a-In-Zn-O (cation ratio In:Zn = 5:1), H atom (neighbours In at 1.87 Å (which has 4 O), In at 1.99 Å (5 O); nearest O at 2.69 and 2.72 Å) at interstitial H (charge -1; as H on metal; nearest metals In at 1.9 Å, In at 2.0 Å, Zn at 2.7 Å, In at 3.2 Å and In at 3.4 Å) by HSE06 on r2SCAN geometries (remark: such values missed their lab check, which had only other elements; a learned potential made the glass; usually not the lowest form at this charge) -> ²H C_Q 0.034 MHz, electric-field-gradient (EFG) asymmetry η 0.77
a-In–Ga–Zn–O with cation ratio In:Ga:Zn = 1:1:4, H atom (of a hydroxyl; nearest O at 0.985 and 1.94 Å; its O has Zn at 2.03 Å (which has 4 O), Zn at 2.04 Å (4 O), Zn at 2.14 Å (4 O)) at interstitial H (charge -1; as a hydroxyl; nearest metals Zn at 2.5 Å, Zn at 2.5 Å, Zn at 2.5 Å, Zn at 2.8 Å and Ga at 3.2 Å) by LAK on r2SCAN geometries (remark: such values missed their lab check, which had only other elements; a learned potential made the glass; it may ionize in a larger cell; metals trap two of the electrons, and in HSE06 such forms are almost never as stable as charge +1) -> ²H C_Q 0.236 MHz, electric-field-gradient (EFG) asymmetry η 0.02
a-In-Zn-O (cation ratio In:Zn = 1:5), H atom (neighbours Zn at 1.66 Å (which has 3 O), Zn at 1.69 Å (3 O); nearest O at 2.61 and 2.67 Å) at an O vacancy holding two H (charge +2; as one H on metal and a hydroxyl; the missing O was bonded to 4 Zn; nearest metals Zn at 1.9 Å, Zn at 2.0 Å, Zn at 2.2 Å, Zn at 2.4 Å and Zn at 2.7 Å) by r2SCAN (remark: such values missed their lab check, which had only other elements; a learned potential made the glass) -> ²H C_Q 0.056 MHz, electric-field-gradient (EFG) asymmetry η 0.56
amorphous Ga-Zn oxide (Ga:Zn = 1:5), H atom (neighbours Zn at 1.68 Å (which has 3 O), Zn at 1.90 Å (3 O), Zn at 2.09 Å (4 O); nearest O at 2.65 and 2.95 Å) at an O vacancy holding one H (charge +1; as H on metal; the missing O was bonded to 1 Ga and 3 Zn; nearest metals Zn at 1.7 Å, Zn at 2.1 Å, Zn at 2.2 Å, Ga at 3.0 Å and Zn at 3.4 Å) by r2SCAN (remark: such values missed their lab check, which had only other elements; a learned potential made the glass) -> ²H C_Q 0.053 MHz, electric-field-gradient (EFG) asymmetry η 0.29
a-In-Ga-O (cation ratio In:Ga = 1:5), H atom (of a hydroxyl; nearest O at 1.013 and 1.61 Å; its O has Ga at 1.88 Å (which has 3 O), Ga at 1.90 Å (4 O)) at an O vacancy holding two H (charge +2; as one H on metal and a hydroxyl; the missing O was bonded to 1 In and 2 Ga; nearest metals Ga at 1.8 Å, Ga at 1.9 Å, In at 2.5 Å, Ga at 3.2 Å and Ga at 3.6 Å) by r2SCAN (remark: such values missed their lab check, which had only other elements; a learned potential made the glass) -> ²H C_Q 0.166 MHz, electric-field-gradient (EFG) asymmetry η 0.16
amorphous In-Ga-Zn oxide (In:Ga:Zn = 3:1:2), H atom (neighbours In at 1.90 Å (which has 5 O), In at 1.95 Å (5 O); nearest O at 2.47 and 2.50 Å) at interstitial H (charge -1; as H on metal; nearest metals In at 1.9 Å, In at 2.0 Å, Zn at 2.3 Å, Zn at 2.8 Å and In at 3.2 Å) by r2SCAN (remark: such values missed their lab check, which had only other elements; a learned potential made the glass; usually not the lowest form at this charge; the sign means little, as η is near 1) -> ²H C_Q -0.035 MHz, electric-field-gradient (EFG) asymmetry η 0.92
amorphous In-Ga oxide (In:Ga = 3:1), H atom (of a hydroxyl; nearest O at 0.990 and 1.70 Å; its O has In at 2.08 Å (which has 5 O), In at 2.24 Å (6 O)) at interstitial H (charge -1; as a hydroxyl; nearest metals In at 2.6 Å, In at 2.6 Å, In at 3.0 Å, In at 3.0 Å and Ga at 3.2 Å) by LAK on r2SCAN geometries (remark: such values missed their lab check, which had only other elements; a learned potential made the glass; it may ionize in a larger cell; metals trap two of the electrons, and in HSE06 such forms are almost never as stable as charge +1; includes a lasting rearrangement of the glass) -> ²H C_Q 0.214 MHz, electric-field-gradient (EFG) asymmetry η 0.13
a-In-Ga-O (cation ratio In:Ga = 2:1), H atom (of a hydroxyl; nearest O at 0.972 and 2.20 Å; its O has In at 2.12 Å (which has 6 O), Ga at 2.17 Å (6 O), In at 2.52 Å (4 O)) at interstitial H (charge -1; as a hydroxyl; nearest metals In at 2.5 Å, Ga at 2.7 Å, In at 2.8 Å, In at 2.8 Å and Ga at 2.9 Å) by LAK on r2SCAN geometries (remark: such values missed their lab check, which had only other elements; a learned potential made the glass; it may ionize in a larger cell; metals trap two of the electrons, and in HSE06 such forms are almost never as stable as charge +1; includes a lasting rearrangement of the glass) -> ²H C_Q 0.280 MHz, electric-field-gradient (EFG) asymmetry η 0.03
a-Ga-Zn-O (cation ratio Ga:Zn = 1:1), H atom (of a hydroxyl; nearest O at 0.976 and 2.14 Å; its O has Zn at 1.92 Å (which has 4 O), Zn at 2.11 Å (4 O), Zn at 2.21 Å (4 O)) at interstitial H (charge +1; as a hydroxyl; nearest metals Zn at 2.4 Å, Zn at 2.4 Å, Zn at 2.4 Å, Zn at 2.7 Å and Ga at 2.7 Å) by r2SCAN (remark: such values missed their lab check, which had only other elements; a learned potential made the glass) -> ²H C_Q 0.267 MHz, electric-field-gradient (EFG) asymmetry η 0.06
amorphous In-Zn oxide (In:Zn = 1:3), H atom (neighbours In at 1.73 Å (which has 3 O); nearest O at 2.89 and 2.91 Å) at an O vacancy holding one H (charge -1; as H on metal; the missing O was bonded to 3 In and 1 Zn; nearest metals Zn at 1.8 Å, In at 1.9 Å, Zn at 2.0 Å, In at 2.8 Å and In at 3.7 Å) by LAK on r2SCAN geometries (remark: such values missed their lab check, which had only other elements; a learned potential made the glass; it may ionize in a larger cell; metals trap two of the electrons, and in HSE06 such forms are almost never as stable as charge +1; includes a lasting rearrangement of the glass) -> ²H C_Q 0.065 MHz, electric-field-gradient (EFG) asymmetry η 0.10
amorphous Ga-Zn oxide (Ga:Zn = 2:1), H atom (neighbours Ga at 1.64 Å (which has 4 O), Ga at 1.73 Å (4 O); nearest O at 2.33 and 2.53 Å) at an O vacancy holding one H (charge -1; as H on metal; the missing O was bonded to 3 Ga; nearest metals Ga at 1.5 Å, Ga at 2.0 Å, Zn at 2.7 Å, Ga at 2.8 Å and Zn at 3.4 Å) by HSE06 on r2SCAN geometries (remark: such values missed their lab check, which had only other elements; a learned potential made the glass; metals trap two of the electrons) -> ²H C_Q 0.084 MHz, electric-field-gradient (EFG) asymmetry η 0.29
a-In–Ga–Zn–O with cation ratio In:Ga:Zn = 5:1:6, H atom (of a hydroxyl; nearest O at 0.981 and 1.87 Å; its O has Zn at 2.02 Å (which has 4 O), Zn at 2.04 Å (5 O), In at 2.42 Å (5 O)) at interstitial H (charge -1; as a hydroxyl; nearest metals Zn at 2.3 Å, Zn at 2.6 Å, In at 2.7 Å, In at 2.9 Å and In at 2.9 Å) by LAK on r2SCAN geometries (remark: such values missed their lab check, which had only other elements; a learned potential made the glass; it may ionize in a larger cell; metals trap two of the electrons, and in HSE06 such forms are almost never as stable as charge +1; includes a lasting rearrangement of the glass) -> ²H C_Q 0.246 MHz, electric-field-gradient (EFG) asymmetry η 0.07
amorphous-phase Ga2O3, H atom (neighbours Ga at 1.57 Å (which has 4 O); nearest O at 2.50 and 2.64 Å) at interstitial H (charge -1; as H on metal; nearest metals Ga at 1.6 Å, Ga at 2.5 Å, Ga at 3.0 Å, Ga at 3.2 Å and Ga at 3.3 Å) by r2SCAN (remark: such values missed their lab check, which had only other elements; a learned potential made the glass; usually not the lowest form at this charge; includes a lasting rearrangement of the glass) -> ²H C_Q 0.073 MHz, electric-field-gradient (EFG) asymmetry η 0.02
a-In-Ga-O (cation ratio In:Ga = 1:2), H atom (of a hydroxyl; nearest O at 0.977 and 1.82 Å; its O has Ga at 1.88 Å (which has 5 O), Ga at 1.88 Å (5 O)) at interstitial H (charge -1; as a hydroxyl; nearest metals Ga at 2.4 Å, Ga at 2.4 Å, Ga at 2.5 Å, In at 2.6 Å and Ga at 3.1 Å) by r2SCAN (remark: such values missed their lab check, which had only other elements; a learned potential made the glass; metals trap two of the electrons, and in HSE06 such forms are almost never as stable as charge +1; includes a lasting rearrangement of the glass) -> ²H C_Q 0.244 MHz, electric-field-gradient (EFG) asymmetry η 0.12
amorphous-phase InGaZnO4, H atom (neighbours Zn at 1.61 Å (which has 2 O), Zn at 2.00 Å (4 O); nearest O at 2.47 and 2.80 Å) at an O vacancy with one H 2.2 Å away (charge -1; as H on metal; the missing O was bonded to 1 Ga and 2 Zn; the metals nearest to the vacant site are Zn at 1.6 Å, Ga at 1.7 Å, Zn at 1.7 Å, Zn at 2.7 Å and Zn at 3.3 Å) by HSE06 on r2SCAN geometries (remark: such values missed their lab check, which had only other elements; a learned potential made the glass; it may ionize in a larger cell; metals trap two of the electrons, and in HSE06 such forms are almost never as stable as charge +1) -> ²H C_Q 0.069 MHz, electric-field-gradient (EFG) asymmetry η 0.07
a-In–Ga–Zn–O with cation ratio In:Ga:Zn = 2:1:1, H atom (neighbours In at 1.79 Å (which has 5 O), In at 1.86 Å (4 O); nearest O at 2.42 and 2.47 Å) at an O vacancy holding two H (charge 0; as two H on metals; the missing O was bonded to 1 In, 2 Ga and 1 Zn; nearest metals Ga at 1.7 Å, Zn at 1.8 Å, In at 2.2 Å, Ga at 3.1 Å and In at 3.7 Å) by HSE06 on r2SCAN geometries (remark: such values missed their lab check, which had only other elements; a learned potential made the glass) -> ²H C_Q 0.078 MHz, electric-field-gradient (EFG) asymmetry η 0.33
a-In–Ga–Zn–O with cation ratio In:Ga:Zn = 3:2:1, H atom (of a hydroxyl; nearest O at 0.999 and 1.68 Å; its O has Zn at 2.08 Å (which has 4 O), In at 2.15 Å (6 O), In at 2.32 Å (6 O)) at interstitial H (charge +1; as a hydroxyl; nearest metals In at 2.5 Å, Zn at 2.5 Å, Zn at 2.8 Å, In at 2.9 Å and In at 3.0 Å) by HSE06 on r2SCAN geometries (remark: such values missed their lab check, which had only other elements; a learned potential made the glass) -> ²H C_Q 0.201 MHz, electric-field-gradient (EFG) asymmetry η 0.06
a-In-Zn-O (cation ratio In:Zn = 1:1), H atom (of a hydroxyl; nearest O at 1.020 and 1.58 Å; its O has In at 2.20 Å (which has 6 O), In at 2.22 Å (6 O), In at 2.37 Å (6 O)) at interstitial H (charge -1; as a hydroxyl; nearest metals In at 2.5 Å, In at 2.5 Å, In at 2.7 Å, Zn at 2.8 Å and In at 2.9 Å) by HSE06 on r2SCAN geometries (remark: such values missed their lab check, which had only other elements; a learned potential made the glass; it may ionize in a larger cell; metals trap two of the electrons, and in HSE06 such forms are almost never as stable as charge +1) -> ²H C_Q 0.152 MHz, electric-field-gradient (EFG) asymmetry η 0.01
a-In-Ga-O (cation ratio In:Ga = 1:1), H atom (neighbours Ga at 1.56 Å (which has 3 O); nearest O at 2.77 and 2.84 Å) at an O vacancy holding one H (charge -1; as H on metal; the missing O was bonded to 1 In and 2 Ga; nearest metals Ga at 2.0 Å, Ga at 2.2 Å, In at 2.3 Å, In at 2.8 Å and In at 3.5 Å) by HSE06 on r2SCAN geometries (remark: such values missed their lab check, which had only other elements; a learned potential made the glass; metals trap two of the electrons, and in HSE06 such forms are almost never as stable as charge +1; includes a lasting rearrangement of the glass) -> ²H C_Q 0.076 MHz, electric-field-gradient (EFG) asymmetry η 0.10
a-In-Zn-O (cation ratio In:Zn = 2:1), H atom (neighbours In at 1.74 Å (which has 3 O), In at 2.30 Å (4 O); nearest O at 2.74 and 2.82 Å) at an O vacancy holding one H (charge -1; as H on metal; the missing O was bonded to 3 In; nearest metals In at 1.8 Å, In at 2.1 Å, In at 2.7 Å, In at 3.5 Å and In at 3.6 Å) by LAK on r2SCAN geometries (remark: such values missed their lab check, which had only other elements; a learned potential made the glass; it may ionize in a larger cell; metals trap two of the electrons, and in HSE06 such forms are almost never as stable as charge +1) -> ²H C_Q 0.070 MHz, electric-field-gradient (EFG) asymmetry η 0.09
a-In–Ga–Zn–O with cation ratio In:Ga:Zn = 2:1:2, H atom (neighbours Zn at 1.61 Å (which has 3 O), Ga at 1.84 Å (3 O); nearest O at 2.48 and 2.54 Å) at an O vacancy holding one H (charge -1; as H on metal; the missing O was bonded to 1 In, 1 Ga and 1 Zn; nearest metals Ga at 1.5 Å, Zn at 1.9 Å, In at 2.0 Å, Zn at 3.4 Å and Zn at 3.7 Å) by r2SCAN (remark: such values missed their lab check, which had only other elements; a learned potential made the glass; it may ionize in a larger cell; metals trap two of the electrons, and in HSE06 such forms are almost never as stable as charge +1) -> ²H C_Q 0.062 MHz, electric-field-gradient (EFG) asymmetry η 0.41
a-Ga-Zn-O (cation ratio Ga:Zn = 5:1), H atom (neighbours Ga at 1.68 Å (which has 4 O), Ga at 1.81 Å (4 O); nearest O at 2.44 and 2.45 Å) at interstitial H (charge -1; as H on metal; nearest metals Ga at 1.7 Å, Ga at 1.8 Å, Ga at 2.8 Å, Ga at 3.0 Å and Ga at 3.6 Å) by r2SCAN (remark: such values missed their lab check, which had only other elements; a learned potential made the glass; usually not the lowest form at this charge; includes a lasting rearrangement of the glass) -> ²H C_Q 0.067 MHz, electric-field-gradient (EFG) asymmetry η 0.14
amorphous Ga-Zn oxide (Ga:Zn = 1:2), H atom (of a hydroxyl; nearest O at 1.037 and 1.50 Å; its O has Ga at 1.88 Å (which has 4 O), Zn at 1.98 Å (4 O)) at interstitial H (charge +1; as a hydroxyl; nearest metals Ga at 2.3 Å, Zn at 2.4 Å, Ga at 2.4 Å, Ga at 2.6 Å and Zn at 2.7 Å) by r2SCAN (remark: such values missed their lab check, which had only other elements; a learned potential made the glass) -> ²H C_Q 0.121 MHz, electric-field-gradient (EFG) asymmetry η 0.17
amorphous-phase In2O3, H atom (neighbours In at 1.84 Å (which has 4 O), In at 2.00 Å (5 O); nearest O at 2.50 and 2.50 Å) at interstitial H (charge -1; as H on metal; nearest metals In at 1.8 Å, In at 2.0 Å, In at 3.1 Å, In at 3.2 Å and In at 3.2 Å) by r2SCAN (remark: such values missed their lab check, which had only other elements; a learned potential made the glass; usually not the lowest form at this charge) -> ²H C_Q 0.066 MHz, electric-field-gradient (EFG) asymmetry η 0.04